Within SOGGA, Ti3Co13 [P-6m2] (at 16 GPa) is found to have a total magnetic moment per atom of 0.9 μB per atom.

Within DFT-PBEsol, Fe5Ge [P-3m1, #164] (ferromagnetic order) is found to have a total magnetic moment per atom of 1.6 μB per atom.

Cr3Pt13 [Amm2, #38] (in the Cr3Ir13 lattice) was studied in HISS, where its total magnetic moment per atom equals 0.6 μB per atom.

Within PBEsol+SOC, Cr2GaN [R3m, #160] (ferromagnetic order) is found to have a total magnetic moment per atom of 0.1 μB per atom.

DyCu2Si2 [I4/mmm, #139] was studied in DFT-r2SCAN, where its total magnetic moment per atom equals 1.0 μB per atom.

Fe5Co3 [I4/mmm] was studied in SCAN+rVV10, where its total magnetic moment per atom equals 2.4 μB per atom.

Within DFT (LDA), MgMnSe2 [P4/mmm, #123] (external pressure of 10 GPa) (remark: not the ground state) is found to have a total magnetic moment per atom of 0.9 μB per atom.

Within r²SCAN+rVV10, Cu2CrSe4 [Aem2, #39] is found to have a total magnetic moment per atom of 0.1 μB per atom.

Within DFT-r2SCAN, FeIn2 [Fddd, #70] (remark: not the ground state) is found to have a total magnetic moment per atom of 0.8 μB per atom.

MnFe2Co4Pt2 [P3m1, #156] (-1% biaxial strain parallel to (0001)) was studied in DFT-HSE06 (remark: doubtful: the cells may be in different spin or electronic states, so their differences needn't come from the stated change), where its total magnetic moment per atom equals 2.0 μB per atom.

TaCo3 [Pmmn, #59] was studied in DFT-HSE06, where its total magnetic moment per atom equals 1.0 μB per atom.

Within PBEsol+U, Li2MnCl4 [I-42m, #121] (120° spin spiral) is found to have a total magnetic moment per atom of 0.0 μB per atom.

Within DFT-HSE06, H6VO3F3 [R3m, #160] is found to have a total magnetic moment per atom of 0.2 μB per atom.

Within TM, BaMnOsO6 [P312, #149] (moments aligned ↑↑↓) is found to have a total magnetic moment per atom of 0.1 μB per atom.

HfTa2Mn3 [I4/mmm] (I4/mmm order with 67% unlike pairs) was studied in MS-PBEl, where its total magnetic moment per atom equals 0.0 μB per atom.

Measurements on Co0.5Ni0.5 (alloy, Fm-3m) find a saturation moment per atom of 1.14 μB. NiCo [Pm-3m, #221] was studied in DFT-r2SCAN, where its total magnetic moment per atom equals 1.3 μB per atom.